Simulation summary

compound	symmetry	case	functional	remark	result
HfZrTi₂N₄ (hafnium zirconium titanium nitride)	P4mm, no. 99	(110) face, 6.6 Å thin film	r2SCAN+rVV10	-	calculated band-gap energy 0.0 eV
As1 Bi1 Ir2 S2	P2₁, no. 4	-	DFT-PBEsol	-	formation energy per atom -0.4 eV per atom
IrCu₂Al₄ intermetallic	Cmmm, no. 65	v(Ir)× center, pure-element reservoirs, 28-atom supercell	vdW-DF2	doubtful: it includes the strain energy of another functional's geometry	formation energy 2.6 eV
Sr₃Cu₄As₄ (strontium copper arsenide)	P-3m1, no. 164	v(Sr)× center (site 2 of 2), cell size N_atoms = 33	optB86b-vdW	-	average DOS within approximately ±0.4 eV of the Fermi level 0.414 states/eV per atom